First-principles data

Rb5LiSbAs (R3m, No. 160), fixed K5LiSbAs cell; LAK; theoretical band-gap energy: 1.3 eV
Na3RuF7 (Cm); HSE; theoretical band-gap energy: 2.6 eV
cubic double perovskite Pb2InNbO6; MS0 (remark: doubtful); reciprocal of the direction-averaged inverse hole effective mass: 1.633 m0
In2Al3P5 (R3m, No. 160), -1.5% isotropic strain within the (10-10) plane; GGA-PBEsol; theoretical band-gap energy: 0.8 eV
Li2CdGeSe3Te (Cm, No. 8); r²SCAN (remark: doubtful); reciprocal of the direction-averaged inverse hole effective mass: 0.897 m0
Ba3ZrTiRuO9 (Amm2, No. 38); MACE-MPA-0 (machine-learned potential); lowest Γ-point phonon frequency excluding acoustic modes (imaginary reported as negative): -255.6 cm^-1
C18H10Cl2O2Te2 (P-1); HSE06+D3; theoretical smallest valence-to-conduction band gap at the same k-point: 1.575 eV
As2SSe2 (C2/m, No. 12); PET-OMAD-S+D3(BJ) (machine-learned potential); bulk modulus B_0: 47 GPa
CrMoRu6 (P-6m2, No. 187), uniaxial strain ε = +2% along [11-20]; GGA-PBEsol; volume: 13 Å³/atom
Mg2Zn2S3Se (R3m, No. 160); PET-OMAD-S (machine-learned potential); volume: 22 Å³/atom
AlGaN2 (P3m1, No. 156); LAK; reciprocal of the direction-averaged inverse hole effective mass: 0.737 m0
CrNi6Sb (P4/mmm, No. 123), uniaxial strain ε = +0.8% along [110]; GGA-PBEsol; magnetic moment: 0.3 μB per atom